Simulation summary

Task: estimate the N12 result for Tl2H2TeSe in P-1.
Answer: CBM effective mass 0.20 m0

Q: What does r²SCAN+rVV10 give for BiSb3S4TeSe in Cm?
A: The CBM effective mass is 0.40 m0.

Q: What does LDA+SOC give for Sr3Mg2Cu2As4 in P-3m1 (remark: doubtful: the gap is so narrow that the bands may be inverted)?
A: The CBM effective mass is 0.61 m0.

Q: What does DFT-LDA give for RbHI2 in I4/mcm?
A: The CBM effective mass is 0.29 m0.

Task: estimate the GGA-PBEsol result for MgGa2S3Se in P1.
Answer: CBM effective mass 0.23 m0

Task: estimate the r²SCAN+SOC result for Fr2SbIBr4 in I4mm (remark: doubtful).
Answer: CBM effective mass 2.29 m0

Q: What does r²SCAN+D3(BJ) give for Y2AgAuS4 in Pm (remark: doubtful)?
A: The CBM effective mass is 0.37 m0.

Q: What does DFT-LDA give for KNaSe in P4/nmm?
A: The CBM effective mass is 0.23 m0.

Task: estimate the DFT-LDA result for CuHg2AlS4 in I-42m.
Answer: CBM effective mass 0.07 m0

Task: estimate the GGA-PBEsol result for In2PbI3Cl3 in P1.
Answer: CBM effective mass 0.88 m0

Task: estimate the GGA-PBEsol result for ordered Cs0.2Rb0.4K0.4H in C2/m (remark: doubtful).
Answer: CBM effective mass 0.51 m0

Q: What does r²SCAN+D3(BJ) give for ThOHCl in R-3m (remark: doubtful: two programs disagree under rVV10)?
A: The CBM effective mass is 3.87 m0.

Task: estimate the GGA-PBEsol result for ordered MgSe0.5Te0.5 in R-3m.
Answer: CBM effective mass 0.24 m0

Task: estimate the WC result for SrSnN2O8 in C2/m.
Answer: CBM effective mass 0.66 m0

Task: estimate the optPBE-vdW result for KLiTe in P-6m2.
Answer: CBM effective mass 0.27 m0

Q: What does TASK give for Na3Ag2AuF6 in C2/m?
A: The CBM effective mass is 1.49 m0.

Q: What does GGA-PBEsol give for Mg3Ta2O8 in R-3m?
A: The CBM effective mass is 0.44 m0.

Task: estimate the MS0 result for Cu2InGaO4 in P-6m2.
Answer: CBM effective mass 0.52 m0

Task: estimate the r²SCAN+D3(BJ) result for TeSe3O8 in Ama2.
Answer: CBM effective mass 0.70 m0

Q: What does r²SCAN+D3(BJ) give for Te4O4SeS3 in Cm?
A: The CBM effective mass is 0.28 m0.

Q: What does r²SCAN give for Cs2RbKF4 in P2/m?
A: The CBM effective mass is 0.45 m0.

Task: estimate the GGA-PBEsol result for MgCd3Zn3S7 in R3m.
Answer: CBM effective mass 0.16 m0

Task: estimate the r²SCAN result for Na3PSe4 in Pmn21.
Answer: CBM effective mass 0.48 m0

Task: estimate the TASK result for Mg3SnTe4 in P4/mmm.
Answer: CBM effective mass 0.27 m0